PbFCl-type CaHBr / diffusion Monte Carlo on cohesion (with LDA's fixed nodes, against r2SCAN+rVV10) / DMC correction to E_coh: -0.11 eV per atom
V2Si4O11 (space group P-1) / r2SCAN+U (remark: the magnetic order is undecided) / site magnetic moment (max.): 1.46 μ_B / magnetization: 0.00 T / energy gain of the FM state over the most stable alternative spin configuration: 0.0 meV per magnetic atom
(100)-oriented Mn₃(AsO₄)₂ surface (space group P2₁/c) / r2SCAN+U / IP: 6.62 eV
(041)-oriented Zr₂ZnC surface (space group Cmcm) / DFT (r2SCAN) / E_surf: 1.94 J/m2
HoTi2Ga4 (space group I4/mmm) / DFT (r2SCAN) / volume: 17.5 Å³ per atom
Sr₂EuAs₄ (space group Fdd2), compare: elements / DFT (LDA) / DFT-LDA atomic volume: 25.67 Å³ per atom / E_form calculated within the LDA: -1.031 eV per atom / largest atomic magnetic moment in the local density approximation: 6.66 μ_B
V4O9 (space group Pnma) / r2SCAN+U (remark: the magnetic order is undecided) / net magnetic moment μ: 0.15 Bohr magnetons per atom
ScNi₂Si₂ (space group I4/mmm) / DFT (r2SCAN) / volume: 13.7 Å³ per atom
Y₃ScO₆ (space group Ia-3) / DFT (r2SCAN) / ΔH_f: -3.84 eV per atom
ThCr2Si2-type SrCo2Si2 (space group I4/mmm) / DFT (r2SCAN) / net magnetic moment μ: 0.00 Bohr magnetons per atom
BaNiSn3 (space group I4mm) / DFT-PBEsol / density: 7.39 g/cm³ / energy relative to the most stable decomposition products: -34 meV atom⁻¹ / DOS at the Fermi level: 0.38 per eV per atom
TaCuAl (space group Amm2), (011) surface / DFT (r2SCAN) / E_surf: 2.39 J/m2